Computed values

## bare anatase TiO2(101), surface Ti atom (bonded to 5 O, and to O of the adsorbate; 0.7 Å below the adsorbate-free surface's top heavy atom) beside intact adsorbed CF3COOH, coverage 0.86 per nm²
r²SCAN+rVV10 results
min. Ti-O bond distance: 1.82 Å
d_max(Ti–O): 2.08 Å
distance from surface Ti to the bonded O atom of the adsorbate: 2.14 Å